Relaxed structures from a DFT study of SiH(NMe2)3 adsorbed on bare GaAs(110)

They can include metastable forms and reference structures, such as a clean host or a free molecule. Learned potentials proposed many of the starting structures, and made any amorphous part.

A slab (As30C6Ga30H19N3Si), relaxed in r2SCAN+rVV10 with the first 24 atoms held:
89
Lattice="11.9803 0 0 0 11.2952 0 0 0 29" pbc="T T F"
As 1.997 1.584 5
As 5.99 1.583 5.001
As 9.984 1.584 5
As 1.997 7.231 5
As 5.99 7.231 5
As 9.984 7.231 5
Ga 0 0.397 5.671
Ga 3.993 0.396 5.671
Ga 7.987 0.396 5.671
Ga 0 6.044 5.671
Ga 3.993 6.044 5.671
Ga 7.987 6.044 5.671
Ga 1.996 2.787 7.159
Ga 5.99 2.787 7.159
Ga 9.984 2.787 7.159
As 0 4.211 7.239
As 3.993 4.21 7.239
As 7.987 4.21 7.239
Ga 1.997 8.434 7.158
Ga 5.99 8.434 7.159
Ga 9.984 8.434 7.158
As 0 9.858 7.238
As 3.994 9.858 7.238
As 7.987 9.858 7.238
As 2.001 1.397 9.206
As 5.982 1.4 9.208
As 9.978 1.399 9.218
Ga 0.005 5.673 9.215
Ga 3.993 5.665 9.217
Ga 7.993 5.679 9.211
As 2.007 7.109 9.249
As 5.985 7.104 9.245
As 9.989 7.102 9.23
Ga 0.003 11.27 9.243
Ga 7.978 11.27 9.24
Ga 3.992 11.246 9.299
As 11.969 4.176 11.148
Ga 1.992 2.766 11.236
Ga 6.006 2.795 11.222
As 3.99 4.176 11.161
As 7.996 4.211 11.159
Ga 9.976 2.777 11.256
Ga 9.982 8.44 11.315
Ga 5.945 8.453 11.336
As 0.014 9.846 11.259
As 7.975 9.852 11.26
Ga 2.039 8.445 11.352
As 3.998 9.947 11.406
Ga 11.919 5.958 12.734
Ga 0.014 0.421 12.783
Ga 8.012 0.443 12.769
Ga 3.971 5.96 12.754
Ga 7.984 5.996 12.758
Ga 4.047 0.408 13.225
As 10.005 1.616 13.444
As 1.962 1.673 13.402
As 6.089 1.731 13.391
As 1.941 7.079 13.432
As 5.972 7.131 13.446
As 9.969 7.185 13.454
H 3.84 8.915 14.363
H 2.334 9.797 14.65
H 5.925 9.876 14.657
C 3.324 9.587 15.049
N 4.108 10.834 15.175
H 3.285 3.19 15.32
H 5.006 3.587 15.379
C 5.508 10.445 15.492
H 0.351 11.055 15.583
H 6.116 0.037 15.661
H 0.645 2.443 16.016
C 4.142 3.289 15.986
H 3.23 9.066 16.01
H 5.534 9.808 16.382
C 0.884 11.047 16.548
Si 3.542 0.589 16.586
N 1.856 0.823 16.645
N 4.417 2.04 16.68
H 3.937 4.094 16.705
H 1.343 10.068 16.674
H 6.504 2.318 16.83
C 1.22 2.109 16.889
H 1.957 2.87 17.129
H 0.129 11.162 17.333
C 5.635 2.123 17.471
H 0.534 2.022 17.739
H 4.01 11.006 17.692
H 5.808 1.196 18.018
H 5.564 2.939 18.2

A slab (As30C6Ga30H19N3Si), relaxed in r2SCAN+rVV10 with the first 24 atoms held:
89
Lattice="11.9803 0 0 0 11.2952 0 0 0 29" pbc="T T F"
As 1.997 1.584 5
As 5.99 1.583 5.001
As 9.984 1.584 5
As 1.997 7.231 5
As 5.99 7.231 5
As 9.984 7.231 5
Ga 0 0.397 5.671
Ga 3.993 0.396 5.671
Ga 7.987 0.396 5.671
Ga 0 6.044 5.671
Ga 3.993 6.044 5.671
Ga 7.987 6.044 5.671
Ga 1.996 2.787 7.159
Ga 5.99 2.787 7.159
Ga 9.984 2.787 7.159
As 0 4.211 7.239
As 3.993 4.21 7.239
As 7.987 4.21 7.239
Ga 1.997 8.434 7.158
Ga 5.99 8.434 7.159
Ga 9.984 8.434 7.158
As 0 9.858 7.238
As 3.994 9.858 7.238
As 7.987 9.858 7.238
As 1.997 1.418 9.221
As 5.99 1.417 9.22
As 9.985 1.42 9.23
Ga 3.995 5.65 9.226
Ga 0 5.658 9.226
Ga 7.992 5.66 9.223
As 2.002 7.089 9.237
As 5.989 7.088 9.234
As 9.986 7.092 9.231
Ga 0.003 11.282 9.238
Ga 7.986 11.284 9.235
Ga 3.992 11.275 9.26
As -0.001 4.207 11.2
As 3.997 4.176 11.189
As 7.995 4.212 11.198
As 0.009 9.852 11.245
As 7.981 9.856 11.241
Ga 1.988 2.776 11.277
Ga 6.01 2.78 11.272
Ga 9.986 2.788 11.288
Ga 2.021 8.441 11.316
Ga 5.967 8.447 11.306
Ga 9.984 8.441 11.307
As 3.994 9.898 11.295
Ga 0.004 0.408 12.794
Ga 7.991 0.416 12.784
Ga 3.989 5.99 12.753
Ga 7.991 6.029 12.772
Ga 11.969 6.024 12.775
Ga 4.006 0.343 13.026
As 1.97 1.631 13.432
As 6.03 1.645 13.433
As 2.005 7.172 13.446
As 5.973 7.182 13.433
As 9.987 1.594 13.458
As 9.981 7.219 13.463
H 4.069 10.797 14.676
H 2.014 9.69 14.953
H 6.842 8.88 15.546
H 0.699 10.606 15.719
H 6.892 10.638 15.731
H 4.557 3.018 15.771
C 1.591 9.992 15.912
H 3.043 2.142 16.04
C 6.654 9.703 16.244
Si 4.183 10.926 16.245
H 1.264 9.079 16.425
C 4.017 2.368 16.472
H 4.968 7.619 16.511
N 4.757 1.148 16.743
H 6.737 1.9 16.696
N 5.271 9.702 16.694
N 2.559 10.736 16.689
H 7.344 9.598 17.091
C 4.846 8.427 17.242
C 6.036 1.405 17.38
H 3.861 2.926 17.404
H 3.797 8.474 17.535
H 6.483 0.48 17.736
H 1.177 0.643 17.725
C 2.022 11.268 17.927
H 5.44 8.175 18.129
H 5.888 2.063 18.244
H 2.788 0.537 18.46
H 1.665 10.465 18.584

A slab (As30C6Ga30H19N3Si), relaxed in r2SCAN+rVV10 with the first 24 atoms held:
89
Lattice="11.9803 0 0 0 11.2952 0 0 0 29" pbc="T T F"
As 1.997 1.584 5
As 5.99 1.583 5.001
As 9.984 1.584 5
As 1.997 7.231 5
As 5.99 7.231 5
As 9.984 7.231 5
Ga 0 0.397 5.671
Ga 3.993 0.396 5.671
Ga 7.987 0.396 5.671
Ga 0 6.044 5.671
Ga 3.993 6.044 5.671
Ga 7.987 6.044 5.671
Ga 1.996 2.787 7.159
Ga 5.99 2.787 7.159
Ga 9.984 2.787 7.159
As 0 4.211 7.239
As 3.993 4.21 7.239
As 7.987 4.21 7.239
Ga 1.997 8.434 7.158
Ga 5.99 8.434 7.159
Ga 9.984 8.434 7.158
As 0 9.858 7.238
As 3.994 9.858 7.238
As 7.987 9.858 7.238
Ga 3.994 0.02 9.214
Ga 7.983 0.025 9.215
Ga 11.972 0.031 9.211
As 1.999 1.456 9.243
As 5.981 1.461 9.247
As 9.978 1.459 9.235
Ga 0.009 5.622 9.243
Ga 7.984 5.621 9.244
As 2.005 7.048 9.21
As 5.987 7.044 9.207
As 9.989 7.045 9.216
Ga 3.996 5.6 9.294
As 7.997 9.816 11.144
Ga 1.986 8.443 11.227
Ga 5.991 8.407 11.243
As 3.998 9.823 11.153
As 11.972 9.853 11.157
Ga 2.036 2.802 11.334
Ga 9.986 2.803 11.322
As 0.014 4.216 11.27
As 7.971 4.21 11.27
Ga 9.991 8.42 11.254
Ga 5.957 2.796 11.35
As 3.99 4.288 11.392
Ga 4.02 0.307 12.749
Ga 8.056 0.303 12.727
Ga 0.003 0.344 12.752
Ga 7.953 6.084 12.799
Ga 11.963 6.108 12.782
Ga 3.935 6.035 13.2
As 6.054 1.421 13.422
As 2.015 1.475 13.437
As 5.999 7.334 13.423
As 9.957 7.269 13.446
As 1.916 7.392 13.408
As 10.001 1.533 13.453
H 4.122 3.213 14.314
H 5.628 4.088 14.617
H 2.031 4.194 14.614
C 4.637 3.872 15.012
N 3.858 5.117 15.151
C 2.454 4.741 15.459
H 7.784 5.282 15.648
H 1.855 5.632 15.644
H 4.729 3.333 15.963
H 3.907 7.566 16.061
H 7.585 7.759 16.093
H 2.421 4.093 16.34
H 6.67 4.229 16.535
C 7.128 5.214 16.532
Si 4.452 6.254 16.453
N 6.151 6.282 16.544
H 6.064 8.383 16.73
C 6.784 7.569 16.817
H 7.776 5.283 17.415
H 2.064 7.096 17.653
H 7.214 7.586 17.826
N 3.73 5.859 17.954
H 1.663 5.494 18.295
C 2.402 6.306 18.326
H 5.306 4.632 18.586
H 3.696 3.929 18.843
C 4.275 4.864 18.855
H 2.41 6.711 19.345
H 4.274 5.238 19.886

A slab (As30C6Ga30H19N3Si), relaxed in r2SCAN+rVV10 with the first 24 atoms held:
89
Lattice="11.9803 0 0 0 11.2952 0 0 0 29" pbc="T T F"
As 1.997 1.584 5
As 5.99 1.583 5.001
As 9.984 1.584 5
As 1.997 7.231 5
As 5.99 7.231 5
As 9.984 7.231 5
Ga 0 0.397 5.671
Ga 3.993 0.396 5.671
Ga 7.987 0.396 5.671
Ga 0 6.044 5.671
Ga 3.993 6.044 5.671
Ga 7.987 6.044 5.671
Ga 1.996 2.787 7.159
Ga 5.99 2.787 7.159
Ga 9.984 2.787 7.159
As 0 4.211 7.239
As 3.993 4.21 7.239
As 7.987 4.21 7.239
Ga 1.997 8.434 7.158
Ga 5.99 8.434 7.159
Ga 9.984 8.434 7.158
As 0 9.858 7.238
As 3.994 9.858 7.238
As 7.987 9.858 7.238
Ga 0.001 0.002 9.226
Ga 3.997 0.012 9.223
Ga 7.986 0.01 9.224
As 1.994 1.44 9.234
As 5.992 1.444 9.232
As 9.988 1.441 9.237
Ga 3.992 5.636 9.236
Ga 7.988 5.634 9.238
As 1.996 7.065 9.22
As 5.99 7.068 9.23
As 9.983 7.065 9.22
Ga 11.979 5.628 9.261
As 3.986 4.207 11.242
As 7.994 4.204 11.245
As 0.002 9.822 11.188
As 3.999 9.859 11.198
As 7.983 9.854 11.199
Ga 1.972 2.799 11.306
Ga 5.989 2.793 11.308
Ga 10.006 2.792 11.316
As 11.979 4.25 11.295
Ga 2.015 8.426 11.274
Ga 5.99 8.435 11.288
Ga 9.973 8.423 11.275
Ga 11.973 0.34 12.753
Ga 3.995 0.38 12.774
Ga 7.973 0.374 12.775
Ga 3.997 6.061 12.787
Ga 7.988 6.056 12.792
Ga 0.009 5.991 13.024
As 1.976 1.533 13.433
As 9.989 1.522 13.445
As 2.034 7.29 13.435
As 9.954 7.281 13.43
As 5.986 1.57 13.464
As 5.992 7.241 13.459
H 0.055 5.153 14.676
H 9.964 4.046 14.955
H 2.791 3.201 15.561
H 2.859 4.96 15.744
H 8.651 4.983 15.698
H 0.615 8.662 15.77
C 9.537 4.366 15.906
H 11.055 7.826 16.012
Si 0.155 5.283 16.247
C 2.609 4.028 16.257
H 9.2 3.463 16.431
H 0.907 1.96 16.529
C 0.046 8.028 16.463
N 1.224 4.043 16.7
N 10.505 5.114 16.679
N 0.751 6.79 16.749
H 2.749 7.494 16.733
H 3.293 3.917 17.108
C 0.784 2.775 17.253
C 2.024 7.02 17.407
H 11.868 8.592 17.39
H 11.714 2.832 17.537
H 9.118 6.338 17.68
H 2.441 6.088 17.779
C 9.961 5.673 17.902
H 1.37 2.524 18.146
H 1.876 7.689 18.264
H 10.723 6.248 18.428
H 9.599 4.884 18.574
